{"compound": "CoCu", "space_group": "Pm-3m", "method": "LDA", "remark": "doubtful: it includes the strain energy of another functional's geometry", "energy of formation [eV per atom]": 0.3}
{"compound": "VAlTe4", "space_group": "P-6m2, No. 187", "method": "LDA", "remark": "doubtful: it includes the strain energy of another functional's geometry", "energy of formation [eV per atom]": -0.2}